Calculated properties

5-layer WSe2 multilayer stacked AbA BcB CaC AbA BaB from the bottom up, sites lettered from the bottom, anions in capitals
functional: rev-vdW-DF2
remark: not checked against measurements; sensitive to the choice of valence shells
interlayer binding energy (per interface): 22.64 meV/Å²

bilayer of α-In2Se3-type In2Te3, top layer fourfold side down and bottom layer fourfold side up, sliding from AcBbA BcCaB to AcBbA CaAbC stacking, sites lettered from the bottom, anions in capitals
functional: rev-vdW-DF2
remark: not checked against measurements; a layer's own planes slip at some shifts, so it may keep its form only by symmetry; sensitive to the choice of valence shells
interlayer binding energy: 15.86 meV/Å²
peak interlayer shear stress: 310 MPa